Relaxed structures from a DFT study of a vacancy of Si next to interstitial F in SiC (P63mc); 4H polytype

They can include metastable forms, forms that only their symmetry keeps from distorting, and reference structures, such as a clean host or a free molecule. Many lattices were held, and may come from another functional. Learned potentials proposed many of the starting structures, and made any amorphous part.

A supercell with the defect (48 C, 1 F and 47 Si atoms, charge -2, net moment 1 μB), relaxed in r2SCAN:
96
Lattice="9.2337 5.3311 0 -9.2337 5.3311 0 0 5.3311 10.0772" pbc="T T T"
F 1.548 2.492 0.681
C -1.539 2.664 1.887
C -6.153 5.34 1.89
C -3.076 5.332 1.887
C 0 5.331 1.883
C 3.077 5.332 1.883
C 6.153 5.331 1.886
C -4.618 7.995 1.887
C -1.537 8 1.894
C 1.539 8.001 1.884
C 4.615 7.999 1.895
C -0.003 10.671 1.89
C 1.54 2.645 2.098
Si -4.614 4.442 2.518
Si -1.534 4.438 2.511
Si 4.614 4.439 2.512
Si 1.539 4.474 2.537
Si -3.078 7.109 2.513
Si 0.001 7.106 2.51
Si 3.078 7.106 2.512
Si 6.157 7.109 2.513
Si -1.541 9.774 2.517
Si 1.539 9.779 2.516
Si -0.041 1.763 2.577
Si -6.113 7.094 2.578
C -1.543 4.437 4.411
C 1.54 4.444 4.428
C -3.078 7.102 4.409
C 0.002 7.106 4.405
C 3.077 7.105 4.405
C 6.159 7.102 4.409
C -4.611 9.768 4.411
C -1.536 9.769 4.412
C 1.54 9.775 4.409
C 4.617 9.769 4.412
C -0.013 12.435 4.449
C -6.139 7.104 4.451
Si -3.082 5.328 5.045
Si -0.008 5.332 5.037
Si 3.087 5.332 5.038
Si -1.539 7.989 5.038
Si 4.618 7.989 5.038
Si -3.073 10.659 5.045
Si -7.694 7.996 5.058
Si -4.606 7.996 5.059
Si 1.539 7.996 5.051
Si 7.686 7.997 5.058
Si 0.001 10.658 5.055
Si 3.078 10.658 5.055
C -0.013 5.33 6.907
C -4.611 7.999 6.936
C -1.545 7.984 6.905
C 1.538 8.001 6.925
C 4.621 7.984 6.905
C -6.143 10.661 6.907
C -3.069 10.658 6.932
C 0.008 10.667 6.914
C 3.07 10.667 6.914
C 6.146 10.657 6.93
C -1.545 13.33 6.936
C 1.539 13.335 6.938
Si 1.538 6.224 7.534
Si -1.543 6.224 7.554
Si -6.152 8.893 7.566
Si -3.064 8.882 7.577
Si -0.015 8.89 7.6
Si 3.089 8.888 7.596
Si 6.141 8.882 7.576
Si -1.528 11.547 7.574
Si 1.538 11.544 7.56
Si 4.605 11.547 7.574
Si -4.615 11.555 7.554
Si -0.006 14.225 7.565
C 1.539 5.942 9.332
C -1.548 6.226 9.447
C -0.21 9.001 9.356
C 3.289 9.003 9.353
C -4.61 11.558 9.448
C 1.539 11.557 9.449
C -6.148 8.875 9.46
C -3.112 8.888 9.468
C 6.186 8.89 9.466
C -1.544 11.588 9.464
C 4.622 11.587 9.464
C -0.008 14.208 9.459
Si -1.519 8.028 10.044
Si 4.598 8.026 10.044
Si -0.006 10.627 10.04
Si 3.083 10.631 10.041
Si -0.014 5.336 10.064
Si -4.618 8.005 10.075
Si -6.142 10.665 10.064
Si -3.069 10.667 10.062
Si 6.148 10.667 10.062
Si -1.538 13.337 10.074
Si 1.54 13.326 10.063

A supercell with the defect (48 C, 1 F and 47 Si atoms, charge -2, net moment 1 μB), relaxed in HSE06:
96
Lattice="9.2337 5.3311 0 -9.2337 5.3311 0 0 5.3311 10.0772" pbc="T T T"
F 1.541 2.48 0.692
C -1.539 2.664 1.888
C -6.153 5.34 1.891
C -3.075 5.332 1.887
C 0 5.331 1.882
C 3.077 5.332 1.883
C 6.153 5.332 1.887
C -4.617 7.995 1.887
C -1.537 8 1.895
C 1.539 8.001 1.884
C 4.615 8 1.896
C -0.003 10.671 1.891
C 1.539 2.642 2.089
Si -4.613 4.443 2.518
Si -1.534 4.438 2.511
Si 4.614 4.439 2.511
Si 1.54 4.473 2.535
Si -3.078 7.109 2.512
Si 0.001 7.105 2.51
Si 3.078 7.105 2.511
Si 6.157 7.109 2.513
Si -1.541 9.774 2.518
Si 1.539 9.778 2.516
Si -0.042 1.764 2.58
Si -6.112 7.094 2.58
C -1.543 4.437 4.41
C 1.54 4.443 4.426
C -3.079 7.102 4.409
C 0.003 7.106 4.405
C 3.077 7.105 4.405
C 6.159 7.101 4.409
C -4.61 9.768 4.411
C -1.536 9.769 4.413
C 1.54 9.775 4.409
C 4.617 9.769 4.412
C -6.139 7.104 4.453
C -0.014 12.435 4.452
Si -3.082 5.328 5.045
Si -0.008 5.331 5.035
Si 3.087 5.331 5.036
Si -1.539 7.989 5.037
Si 4.618 7.988 5.038
Si -3.073 10.659 5.045
Si -7.694 7.996 5.059
Si -4.605 7.997 5.06
Si 1.539 7.996 5.051
Si 7.685 7.997 5.059
Si 0.001 10.658 5.055
Si 3.078 10.658 5.055
C -0.014 5.329 6.906
C -4.611 7.999 6.938
C -1.544 7.984 6.904
C 1.538 8.002 6.924
C 4.621 7.984 6.904
C -6.143 10.66 6.906
C -3.069 10.658 6.932
C 0.008 10.668 6.914
C 3.07 10.667 6.914
C 6.146 10.658 6.931
C -1.546 13.33 6.937
C 1.539 13.335 6.939
Si 1.538 6.224 7.526
Si -1.543 6.224 7.554
Si -6.152 8.893 7.566
Si -3.063 8.883 7.578
Si -0.016 8.891 7.599
Si 3.091 8.89 7.597
Si 6.14 8.882 7.577
Si -1.527 11.546 7.575
Si 1.539 11.544 7.561
Si 4.604 11.546 7.575
Si -4.615 11.555 7.554
Si -0.006 14.224 7.565
C 1.539 5.934 9.328
C -1.548 6.227 9.448
C -0.213 9.004 9.353
C 3.291 9.005 9.351
C -4.609 11.559 9.448
C 1.54 11.558 9.45
C -6.149 8.876 9.46
C -3.113 8.89 9.468
C 6.189 8.891 9.467
C -1.544 11.591 9.465
C 4.623 11.591 9.465
C -0.007 14.208 9.459
Si -1.521 8.03 10.043
Si 4.6 8.029 10.043
Si -0.008 10.629 10.038
Si 3.086 10.632 10.039
Si -4.619 8.007 10.075
Si -6.137 10.663 10.066
Si -3.067 10.668 10.062
Si 6.147 10.668 10.061
Si 9.214 10.664 10.066
Si -1.537 13.338 10.075
Si 1.54 13.326 10.063

A supercell with the defect (48 C, 1 F and 47 Si atoms, charge -2, net moment 1 μB), relaxed in PBEsol:
96
Lattice="9.2337 5.3311 0 -9.2337 5.3311 0 0 5.3311 10.0772" pbc="T T T"
Si -4.622 2.668 0
F 1.639 2.579 0.668
C -1.543 2.662 1.884
C -6.154 5.337 1.889
C -3.077 5.328 1.887
C -0.002 5.331 1.885
C 3.072 5.329 1.886
C 6.15 5.329 1.885
C -4.621 7.992 1.887
C -1.542 7.999 1.895
C 1.535 8.001 1.884
C 4.613 7.994 1.897
C -0.005 10.668 1.886
C 1.546 2.656 2.085
Si -4.617 4.44 2.516
Si -1.536 4.436 2.511
Si 4.613 4.437 2.513
Si -3.08 7.105 2.514
Si -0.002 7.106 2.511
Si 3.074 7.106 2.513
Si 6.156 7.106 2.512
Si -1.541 9.774 2.516
Si 1.537 9.779 2.513
Si -0.038 1.764 2.56
Si 1.534 4.477 2.553
Si -6.116 7.089 2.583
C -1.543 4.437 4.41
C 1.539 4.447 4.437
C -3.08 7.101 4.409
C 0.001 7.106 4.404
C 3.076 7.105 4.404
C 6.16 7.099 4.408
C -4.612 9.767 4.411
C -1.536 9.77 4.411
C 1.54 9.774 4.406
C 4.616 9.768 4.411
C -0.008 12.438 4.439
C -6.139 7.103 4.456
Si -3.082 5.327 5.044
Si -0.01 5.334 5.042
Si 3.087 5.333 5.043
Si -1.54 7.989 5.037
Si 1.536 7.996 5.047
Si 4.619 7.987 5.034
Si -3.073 10.657 5.046
Si 0.003 10.66 5.049
Si -7.694 7.997 5.06
Si -4.606 7.996 5.062
Si 7.688 7.996 5.056
Si 3.078 10.656 5.051
C -0.014 5.332 6.909
C -4.612 7.998 6.941
C -1.544 7.983 6.904
C 1.532 7.999 6.919
C 4.621 7.982 6.903
C -6.142 10.663 6.911
C -3.068 10.655 6.934
C 0.009 10.667 6.912
C 3.069 10.663 6.915
C 6.145 10.656 6.93
C -1.544 13.328 6.936
C 1.538 13.335 6.941
Si -1.542 6.223 7.555
Si 1.539 6.221 7.555
Si -6.154 8.897 7.573
Si -3.062 8.88 7.579
Si -0.016 8.89 7.596
Si 3.081 8.88 7.568
Si 6.142 8.88 7.572
Si -1.527 11.543 7.576
Si 1.536 11.545 7.56
Si 4.604 11.545 7.571
Si -4.615 11.551 7.556
Si -0.006 14.229 7.569
C 1.541 5.968 9.343
C 3.299 9.006 9.345
C -1.551 6.222 9.447
C -0.201 8.997 9.36
C -4.609 11.55 9.449
C -6.146 8.87 9.464
C -3.113 8.879 9.469
C 6.178 8.887 9.463
C -1.547 11.586 9.466
C 1.534 11.558 9.451
C 4.617 11.574 9.463
C -0.016 14.208 9.461
Si -1.52 8.022 10.044
Si -0.011 10.629 10.043
Si -0.001 5.343 10.056
Si 4.612 8.006 10.053
Si 3.072 10.648 10.052
Si -6.157 10.667 10.058
Si -3.068 10.659 10.063
Si 6.149 10.663 10.062
Si -1.541 13.334 10.076
Si 1.535 13.332 10.062

A supercell with the defect (48 C, 1 F and 47 Si atoms, charge -2, net moment 1 μB), relaxed in RPBE:
96
Lattice="9.2337 5.3311 0 -9.2337 5.3311 0 0 5.3311 10.0772" pbc="T T T"
Si -4.622 2.67 0
F 1.609 2.566 0.667
C -1.541 2.662 1.884
C -6.154 5.338 1.889
C -3.077 5.329 1.887
C -0.001 5.33 1.884
C 3.073 5.329 1.885
C 6.151 5.329 1.886
C -4.62 7.993 1.886
C -1.541 7.999 1.895
C 1.536 8 1.883
C 4.613 7.995 1.897
C -0.004 10.67 1.886
C 1.543 2.655 2.097
Si -4.616 4.441 2.516
Si -1.535 4.436 2.511
Si 4.613 4.437 2.513
Si -3.079 7.106 2.514
Si -0.001 7.105 2.511
Si 3.075 7.105 2.513
Si 6.157 7.107 2.512
Si -1.541 9.774 2.516
Si 1.538 9.779 2.513
Si -0.04 1.763 2.566
Si 1.535 4.478 2.552
Si -6.114 7.09 2.582
C -1.543 4.437 4.41
C 1.54 4.447 4.437
C -3.08 7.101 4.408
C 0.001 7.106 4.404
C 3.076 7.105 4.404
C 6.16 7.1 4.408
C -4.611 9.767 4.411
C -1.536 9.769 4.411
C 1.54 9.774 4.406
C 4.617 9.768 4.411
C -0.01 12.437 4.443
C -6.139 7.103 4.455
Si -3.082 5.327 5.044
Si -0.01 5.334 5.042
Si 3.088 5.333 5.042
Si -1.54 7.989 5.036
Si 1.537 7.996 5.048
Si 4.619 7.987 5.034
Si -3.073 10.658 5.046
Si 0.002 10.659 5.05
Si -7.694 7.997 5.061
Si -4.605 7.996 5.062
Si 7.687 7.996 5.057
Si 3.078 10.656 5.051
C -0.014 5.332 6.909
C -4.612 7.998 6.94
C -1.544 7.983 6.903
C 1.534 8 6.922
C 4.621 7.982 6.903
C -6.142 10.662 6.911
C -3.068 10.656 6.933
C 0.009 10.667 6.912
C 3.07 10.664 6.914
C 6.145 10.656 6.93
C -1.545 13.328 6.937
C 1.538 13.335 6.941
Si -1.543 6.223 7.555
Si 1.539 6.222 7.55
Si -6.153 8.896 7.572
Si -3.062 8.88 7.579
Si -0.017 8.89 7.596
Si 3.084 8.881 7.574
Si 6.141 8.881 7.573
Si -1.527 11.543 7.576
Si 1.537 11.544 7.56
Si 4.604 11.544 7.572
Si -4.614 11.552 7.556
Si -0.006 14.228 7.569
C 1.541 5.966 9.34
C 3.294 9.002 9.346
C -1.55 6.224 9.447
C -0.203 8.997 9.357
C -4.609 11.552 9.449
C -6.147 8.872 9.463
C -3.113 8.881 9.469
C 6.181 8.888 9.464
C -1.545 11.586 9.466
C 1.536 11.557 9.451
C 4.618 11.577 9.463
C -0.013 14.208 9.461
Si -1.52 8.024 10.043
Si -0.01 10.627 10.041
Si 3.075 10.643 10.048
Si -0.004 5.342 10.057
Si 4.61 8.011 10.05
Si -6.154 10.667 10.058
Si -3.068 10.661 10.063
Si 6.149 10.664 10.062
Si -1.539 13.335 10.076
Si 1.537 13.33 10.062
